monoclinic UY2Sr3N6 [C2/m, no. 12] was studied in r²SCAN, where its electronic band gap at the r2SCAN level without SOC equals 1.65 eV. monoclinic Rb4Sb2S5 [Cm, no. 8] was studied in r²SCAN+rVV10 shifted to the HSE06 gap, where its RI (long-wavelength limit) equals 2.03, its electronic dielectric constant equals 4.13, its 589 nm refractive index equals 2.14, its optical birefringence (λ → ∞) equals 0.125, its 589 nm birefringence equals 0.155 and its Abbe value equals 12. TiTaNb [P3m1] was studied in r²SCAN, where its total magnetic moment per atom equals 0.00 μ_B/atom. Within r²SCAN+U shifted to the HSE06 gap, orthorhombic CaNiMoO9P2 [Pnma, no. 62] is found to have an index of refraction for a-polarized light (589 nm) of 1.89, a n_b(589 nm) of 1.90 and an index of refraction for c-polarized light (589 nm) of 1.95.